First-principles data

Calculations on the aqueous oxidation of the Si-H bond of SiH2(GeH3)-H (a cluster model of SiGe) by H2O2 with HCl (3 further explicit waters, etchant at 1 mol/L, its parts already together, one-step oxidation) with ωB97M-V/SMD//B3LYP-D4 (remark: this method missed its lab check) yield an electronic energy of the pre-reaction complex with respect to the separated reactants of -18.8 kJ mol⁻¹ and a product complex (PC) electronic energy relative to infinitely separated reactants of -460.9 kJ mol⁻¹.

With HISS, we obtain for a V_O–2H complex near the HfO$_{2}$/Si(001) interface (located 1.1 Å into the amorphous HfO$_{2}$ film from interface 1, the upper (001) silicon surface) (remark: one site in one model; not checked against measurements) a passivation energy gain relative to 2 free H atoms (positive = bound), for charge 0 both with and without the added atoms of 4.73 eV, a binding energy of 2 H atoms with respect to free atoms, positive for bound, Fermi level at the Si valence-band edge of 7.11 eV, a binding energy w.r.t. 2 gas-phase H atoms (positive when bound), mid-gap Fermi level of Si of 5.71 eV and a binding energy of 2 H atoms with respect to free atoms, positive for bound, Fermi level at the Si conduction-band edge of 4.73 eV.

Calculations on a substitutional Sn impurity at the Al site in ordered In$_{0.5}$Al$_{0.5}$P (P$\bar{4}$m2, #115) with DD-RSH-CAM (remark: a lower state may be missing; a charge may not be stable; this method missed its lab check on levels) yield a zero-phonon energy for hole capture at a centre of charge 0 of 2.15 eV, a reorganisation energy λ for hole capture by a centre of charge 0 of 0.34 eV, an average phonon energy ⟨ħω⟩ for hole trapping at a defect of charge 0 of 36 meV, a lower-bound estimate of the Huang–Rhys parameter S for hole trapping in charge state 0 of 9.4, a classical hole capture barrier from the configuration coordinate diagram (initial charge 0) of 2.44 eV and a peak emission energy E$_{em}$ for hole capture at charge 0 (if radiative) of 1.81 eV.

With r2SCAN meta-GGA, we obtain for Ba on Ga's site in GaAl3P4 (P-43m) (an ordered alloy) (remark: this charge state isn't settled) a Bader charge of the Ba atom in charge state +1 of 1.30 e.

Calculations on NF3 adsorbed on fluorinated rutile SnO2(110), with 4.7 terminal F and 4.7 bridging F per nm² (coverage 0.78 per nm², intact) with r2SCAN+rVV10 yield a distortion energy of the surface on adsorption of 0.00 eV, an adsorbate strain energy (distortion/interaction analysis) of 0.00 eV, an E$_{int}$ between the deformed adsorbate and surface of -0.26 eV, a change in nonlocal dispersion energy on adsorption of -0.17 eV, a change in zero-point energy upon adsorption of 0.02 eV and a top harmonic vibrational wavenumber of the adsorbate of 1039 cm⁻¹.

With RPBE ΔSCF on r2SCAN+rVV10 geometries, we obtain for a surface Ru atom (bonded to H and 9 Ru; level with the adsorbate-free surface's top heavy atom) beside intact adsorbed Mo(NtBu)2(NMe2)2 on bare Ru(0001) (coverage 0.63 per nm²) (remark: its lab check passed, but had no case like this; partly dissociated, with a bond stretched by over 18%) a Ru 3d5/2 binding energy (referenced to the Fermi level, calibrated to one measured line) of 279.65 eV and a binding energy offset of the ruthenium 3d5/2 photoemission peak from the substrate's own peak of -0.35 eV.

With transition-state theory on HSE06-D3(BJ)//r2SCAN+rVV10, we obtain for the reaction O-H* + SnMe(NMe2)3 → O-SnMe(NMe2)2* + HNMe2 (first ligand exchange) on hydroxylated α-Al$_{2}$O$_{3}$(0001) slab carrying 15.3 bridging OH groups per square nanometre (cell area 1.37 nm²) (remark: r2SCAN+rVV10 missed its lab check on barriers) a common logarithm of the rate coefficient in s⁻¹ for reaction from the adsorbed state at T = 100 °C of 3.7, a common logarithm of the rate coefficient in s⁻¹ for reaction from the adsorbed state at T = 200 °C of 5.6, a common logarithm of the rate coefficient in s⁻¹ for reaction from the adsorbed state at T = 300 °C of 6.9 and a common logarithm of the rate coefficient in s⁻¹ for reaction from the adsorbed state at T = 400 °C of 7.8.

With r2SCAN+rVV10//rev-vdW-DF2, we obtain for SiH$_{2}$Cl$_{2}$* → SiHCl$_{2}$* + H* on I-precovered, Si-terminated TaSi$_{2}$(10$\bar{1}$2) (6.5 I/nm²) (supercell area of 1.53 nm²) (remark: the same calculation in rev-vdW-DF2 missed its lab check on clean surfaces' barriers; the surface itself rearranges; an adsorbed state may be short-lived; it may split as it lands; the barrier may be too high, as the path starts above the reactants' lowest state; the layer rearranges into a higher form than its reference, and a lower one may exist; the search may have missed a lower arrangement of the layer) a forward activation barrier from the adsorbed reactant of 2.98 eV.

With r2SCAN on HSE06 geometries, we obtain for Ag on Ga's site in zinc-blende GaAs (F-43m) (charge -1, spin 1/2, about C1 symmetry, nucleus: As with 3 Ga at 2.40 to 2.44 Å and 1 Ag at 2.51 Å, 4.06 Å from the atom with the most spin) (remark: sensitive to the k-mesh) an eQV_zz/h at the ⁷⁵As nucleus of -66.0 MHz and a ∫(ρ↑ − ρ↓) dV over the atom's Voronoi cell of 0.088 electrons.

Calculations on the band of the Si-O stretch of O bonded to Hf and Si (mixed with the Hf-O stretch of O bonded to Hf and Si; one mode per cell) at the reacting site after the step O-HfI3* + H2O → O-HfI2(OH)* + HI (earlier: HfI4 binds at O-H and loses I as HI) on hydroxylated α-cristobalite SiO$_{2}$(101) (single silanols, 4.9 OH/nm²) (1.6 nm² surface cell) with r2SCAN+rVV10 (remark: such values missed their lab check in r2SCAN+rVV10; the product may have lower forms) yield a ν̃_harm of 1014 cm⁻¹ and a harmonic freq. (deuterated, H → D) of 1016 cm⁻¹.

Calculations on one impact of a neutral 25 eV Ar atom on initially bare monoclinic HfO2(-111), after adding 10.7 HCl per nm² (at normal incidence, lateral offsets 1.65 Å from Cl (1.4 Å down from the top) and 0.67 Å from H (4.0 Å down from the top), surface at 0 K) with r2SCAN molecular dynamics (remark: not checked against measurements; one trajectory, not a mean) yield an angle between the outgoing direction of the reflected Ar and the surface normal of 47 °, an angular deflection of the scattered argon from its initial direction of 133 ° and an exit angle of the HfCl6OH4 (stretched, or already in pieces) ejected from the front (from the normal) of 30 degrees.

Calculations on an In atom (bonded to 5 O; 3.90 Å from the defect) at an O vacancy holding two H (charge +2; as one H on metal and a hydroxyl; the missing O was bonded to 3 In and 1 Zn; nearest metals In at 2.1 Å, In at 2.3 Å, Zn at 2.3 Å, In at 2.6 Å and Ga at 3.3 Å) in amorphous In-Ga-Zn oxide (In:Ga:Zn = 4:1:1) with r2SCAN meta-GGA (remark: such values missed their lab check, which had only other elements; a learned potential made the glass) yield a ¹¹⁵In C_Q of -180 MHz and an asymmetry parameter of the nuclear quadrupole interaction of 0.84.